{"formula": "FeSbS", "sg": "P2_1/c", "xc": "r2SCANh", "calculated band gap [eV]": 1.41}
{"formula": "Li-Ag compound LiAg", "sg": "I4_1/amd", "xc": "r2SCAN", "calculated band gap [eV]": 0.00}